GGA-PBEsol run on tetragonal RuRh2Pt (space group P4mm), (110) face, 3.8 Å thick film finished: specific surface energy = 2.75 J m-2
optB88-vdW run on Ba2Zn3Ga4Sn (space group P-4m2), neutral Ga vacancy (site 1 of 3), 30-atom cell finished: density of states within about 0.4 eV of the Fermi energy = 0.368 states/eV per atom
r²SCAN+D3(BJ) run on monoclinic Ga2SeS (space group Cm) finished: calculated direct gap Eg,dir = 1.825 eV
GGA-PBEsol run on monoclinic Nb4SnAuC2 (space group C2/m) finished: density of states within about 0.4 eV of the Fermi energy = 0.394 states/eV per atom, largest normal-mode wavenumber at the simulation cell's Brillouin-zone center = 682.0 cm⁻¹
HSE run on monoclinic FeIr2 (space group C2/m) (remark: not the ground state) finished: density of states within about 0.2 eV of the Fermi energy = 0.599 states/eV per atom, spin polarisation in the vicinity of the Fermi level = 1.84 %, largest single-site spin moment (m_max) = 3.483 μ_B
WC run on BSe, neutral Se vacancy in a sheet, 36-atom cell finished: calculated largest energy gap near the Fermi level = 0.722 eV, calculated ε(lowest unoccupied) − ε(highest occupied) = 0.653 eV
HSE run on monoclinic GaAlCl4 (space group P21/c), (001) face, 9.4 Å thick film (remark: doubtful: it includes the strain energy of another functional's geometry) finished: specific surface energy = 0.01 J m-2
GGA-PBEsol run on Ba4Sr2Ca3 (space group C2/m), (001) surface, 9.9 Å film finished: specific surface energy = 0.40 J m-2
HSE run on Cu2ZnGaTe4 (space group I-42m), neutral Cu-on-Zn antisite, 32-atom cell finished: density of states within about 0.4 eV of the Fermi energy = 0.405 states/eV per atom
r²SCAN run on tetragonal CaScSn6 (space group P4/mmm), Hf_Sc, sublattice concentration 1/4 finished: density of states within about 0.4 eV of the Fermi energy = 0.438 states/eV per atom
HSE06+D3(BJ) run on orthorhombic S (space group P212121), V_S[0] (site 1 of 4), 32-atom simulation cell, with respect to the elemental phases (remark: doubtful: it includes the strain energy of another functional's geometry) finished: defect formation energy = 0.17 eV
MACE-MPA-0 (machine-learned potential) run on trigonal Mg3Y3Pt2Cu (space group P31m), Mg_Y[0], 27-atom simulation cell, with respect to the elemental phases finished: defect formation energy = 0.90 eV
HSE run on Zr3TaSe8, neutral Se vacancy (site 3 of 4) in a sheet, 36-atom cell, from the pure elements (remark: doubtful: it includes the strain energy of another functional's geometry) finished: defect formation energy = 2.44 eV
r²SCAN run on tetragonal La2Pt4Al3Si (space group P-4m2) finished: a-axis lattice constant = 4.336 Å, c lattice constant = 10.19 Å
DFT-LDA run on In2AlBP4 (space group Amm2), Zn substituting for Al, 1 in 4 (remark: doubtful: it includes the strain energy of another functional's geometry) finished: ΔE_sub = 1.36 eV
rMS-RPBEl run on orthorhombic BaCaSi (space group Pnma), (010) face, 7.5 Å thick film finished: EA = 2.28 eV